compound & symmetry & system & functional & remark & result \\
\hline
enargite-type Cu$_{3}$S$_{4}$Sb & - & Mg on the Cu site (Mg$_{Cu}$) (site 1 of 2), 1 in 12 & optPBE-vdW & doubtful: it includes the strain energy of another functional's geometry & substitution energy -2.06 eV \\
Th3P4-type La$_{3}$Te$_{4}$ & - & Se on the Te site (Se$_{Te}$), 1 in 16 & AM05 & doubtful: it includes the strain energy of another functional's geometry & substitution energy -0.63 eV \\
monoclinic Al$_{4}$CoNi$_{4}$Ti & Cm, No. 8 & - & vdW-DF2 & doubtful: it includes the strain energy of another functional's geometry & formation energy -0.54 eV atom⁻¹ \\
Cl6KRb2Rh & P-3m1, no. 164 & neutral rhodium interstitial, 30-atom simulation cell & hybrid DFT (HSE06) & - & theoretical highest occupied to lowest unoccupied eigenvalue gap 0.309 eV; total magnetization of the cell 1 μB; highest spin moment of any atom 0.409 μB \\